First-principles data

initially clean Mo(110) with 10.7 Br atoms added per nm², recoil ejection of Br from the surface, kick along the outward normal to the Br atom, which has 1 Br-Mo bond to the surface and is outermost, 0.84 nm² cell at 0 K, one trajectory after a recoil of 2.502 eV / r²SCAN molecular dynamics (remark: the fragment may still share charge with the slab where its flight was stopped) / magnetic moment within the Br's atomic spheres (at 23.08 fs) 0.00 μB / magnetic moment within the Br's atomic spheres (at 43.15 fs) 0.00 μB / magnetic moment within the Br's atomic spheres (at 69.83 fs) 0.00 μB / magnetic moment within the Br's atomic spheres (at 100.22 fs) 0.00 μB / magnetic moment within the Br's atomic spheres (at 128.87 fs) 0.00 μB / magnetic moment within the Br's atomic spheres (at 164.87 fs) 0.31 μB